Computed values

Task: estimate the HSE06 result for ZnHfN2 (space group P3m1).
Answer: calculated electronic band gap 3.36 eV

Task: estimate the phonons alone in r2SCAN, at 300 K result for CoTe2 (space group R-3m).
Answer: electron λ_mfp (300 K, r2SCAN) 4.7 nm

Task: estimate the r2SCAN+rVV10 result for Ga2AlO2 (gallium aluminum oxide) (space group P-3m1).
Answer: E_form -1.94 eV/atom

Task: estimate the AMSET in r2SCAN with spin-orbit coupling result for AgHoTe2 (silver holmium telluride) (space group P-42_1m).
Answer: AMSET thermopower at 300 K for 10¹⁹ cm⁻³ hole doping 253 uV/K

Q: What does r2SCAN give for Mo3O6(BO3)2 (space group Cm)?
A: The magnetization M is 0.00 Bohr magnetons per atom.

Q: What does r2SCAN give for Heusler LuPd2Pb (space group Fm-3m)?
A: The electrical resistivity of a square nanowire 8 nm wide at 300 K (r2SCAN) is 65.5 μΩ-cm.

Task: estimate the r2SCAN result for DyS2 (dysprosium sulfide) (space group P4/nmm).
Answer: minimum plasma frequency over polarization directions 0.18 eV, total solar absorptance of a smooth, flat surface 45 %, T_vis (daylight, 200 nm thick film) 9 % and second-highest principal plasma energy divided by the highest 1

Task: estimate the PBEsol result for Ti3O4 (titanium oxide) (space group I4/mmm).
Answer: calculated electronic band gap 0.00 eV

Task: estimate the r2SCAN result for ZrF3 (zirconium fluoride) (space group P4/ncc).
Answer: mass density 5.19 g/cm³ and cohesive energy Ec 5.80 eV/atom
As measured, ZrF3 (phase not stated) has a density of 4.26 g/cm³.

Q: What does PBEsol with the coupling to phonons give for HfTi2N3 (hafnium titanium nitride) (space group P-3m1)?
A: The Sommerfeld coefficient is 8.16 mJ/(mol K²).

Q: What does PBE give for ScMgGe (space group Pnma)?
A: The E_form is -0.55 eV/atom.

Q: What does a calculation of effective masses (r2SCAN on HSE06's structure, without spin-orbit coupling) give for CaMg2As2 (space group P-3m1)?
A: The minimum eigenvalue of the hole effective-mass tensor is 0.19 mₑ, the mh* along the heaviest direction is 1.03 mₑ, the vertical energy spacing from the valence band edge to the next band below is 0.16 eV, the minimum energy separation to the next conduction band for states near the CBM is 1.10 eV and the closest approach in energy of the top valence band to the next lower band around the VBM is 0.08 eV.